Calculated properties

Task: estimate the DFT-PBEsol result for monoclinic (P21/c) Hf0.5Zr0.5O2 (clamped to the polar phase's (001) plane at 0% biaxial strain, in its own lowest orientation, one quasi-random Hf16Zr16O64 cell) (remark: not checked against measurements).
Answer: total energy difference with respect to the Pca2_1 ferroelectric film -50.7 meV per formula unit

Q: What does rev-vdW-DF2 give for CH2C(O)O(ads) → CHC(O)O(ads) + H(ads) on the Rh(211) surface (remark: not checked against measurements)?
A: The surface reaction energy ΔE, each adsorbate in its own cell is 0.05 eV.

Q: What does CCSD(T)//PBE0-D3(BJ) give for the gas-phase reaction Ti(OMe)3(OiPr) → Ti(OMe)2(OiPr) + OMe (remark: not checked against measurements)?
A: The bond strength as the dissociation enthalpy at T = 298 K is 399.5 kJ mol⁻¹.

Task: estimate the DFT-r2SCAN result for a Ga atom (bonded to 5 O; 3.82 Å from the defect) at an O vacancy holding one H (charge +1; as H on metal; the missing O was bonded to 3 In and 1 Zn; nearest metals Zn at 2.0 Å, In at 2.2 Å, In at 2.5 Å, In at 2.5 Å and In at 3.6 Å) in amorphous In-Ga-Zn-O (In:Ga:Zn = 3:1:2) (remark: such values missed their lab check; a learned potential made the glass).
Answer: C_Q(⁷¹Ga) -13.6 MHz and electric field gradient asymmetry parameter 0.19

Q: What does optB88-vdW//r²SCAN+rVV10 give for the reaction OH* + pyrrole → NC4H4* + H2O on a-SiO2 (4.1 OH/nm²) (surface cell area 1.45 nm²) (remark: r2SCAN+rVV10 missed its lab check on barriers; an approximate top, which may be no true saddle; one patch of a glass that a learned potential made; the adsorbed and transition states count from slightly different forms of the surface; the slab has a lower form)?
A: The activation barrier from the adsorbed state is 1.73 eV.

Task: estimate the ωB97X-D3(BJ) result for the transition state of the gas-phase ligand exchange Cu(P(CH3)3)(acac) + AlH3 → CuH(P(CH3)3) + AlH2(acac) (singlet path, step 2 of 2; acac: acetylacetonate).
Answer: abs(ν_imag) 115 1/cm, Cu–Al bond length (additional bond between the reactants) 2.37 Å, Mayer bond order for the additional inter-reactant Cu-Al bond 0.36, Cu–H bond length (additional bond between the reactants) 1.76 Å, Mayer bond order for the additional inter-reactant Cu-H bond 0.35 and sum of Hirshfeld charges on the atoms of the first reactant 0.26 e

Q: What does rev-vdW-DF2//r²SCAN+rVV10 give for the reaction [C2H5O]* + Mo(CO)6 → [C2H5O]Mo(CO)5* + CO at a full inhibitor layer of ethanol (bound by EtOH + OH* → C2H5O* + H2O; 5.4 per nm²) on a-Al2O3 (7.2 OH/nm²) (surface cell area 1.11 nm²) (remark: not checked against measurements; one patch of a glass that a learned potential made; the slab has a lower form)?
A: The transition-state energy referenced to the reactants at infinite separation is 1.38 eV, the activation barrier from the adsorbed state is 1.86 eV, the energy of the adsorbed products relative to the separated reactants is 1.35 eV and the reaction energy to the fully separated products, referenced to the separated reactants is 1.36 eV.

Task: estimate the DFT-r2SCAN result for an O atom (bonded to 1 Ga and 3 Zn; 2.54 Å from the defect) at an O vacancy (charge +2; the missing O was bonded to 2 In and 1 Zn; nearest metals Zn at 2.0 Å, In at 2.1 Å, In at 2.3 Å, Zn at 2.7 Å and Zn at 3.1 Å) in InGaZnO4 in the amorphous phase (remark: such values missed their lab check; a learned potential made the glass).
Answer: ¹⁷O quadrupolar coupling constant C_Q -1.91 MHz and electric field gradient asymmetry parameter 0.70